When a 2-ML-thick Mo film grown pseudomorphically on W(110) is calculated with r²SCAN+rVV10 (remark: the added element's arrangement is assumed), the d-band centre of top-layer Mo with respect to E$_{F}$ is -0.21 eV. When Mo(110) under 3% of biaxial compression is calculated with r²SCAN+rVV10, the d-band centre of top-layer Mo with respect to E$_{F}$ is -0.26 eV.